Simulation summary

compound; symmetry; system; method; distance between the Ga-N neighbours that the load stretches most (at 17.5% shear strain) [Å]; distance between the Ga-N neighbours that the load stretches most (at 21% shear strain) [Å]; distance between the Ga-N neighbours that the load stretches most (at 24.5% shear strain) [Å]; distance between the Ga-N neighbours that the load stretches most (at 28% shear strain) [Å]; distance between the Ga-N neighbours that the load stretches most (at 31.5% shear strain) [Å]
gallium nitride; No. 186; ordered alloy with In substituting for 1 of 2 Ga atoms, wurtzite structure, neutral GaInN2 cell of symmetry P3m1, In fills whole (0001) planes, in shear on (10-10) along [-12-10], other stresses relaxed; r2SCAN; 2.106; 2.120; 2.133; 2.146; 2.160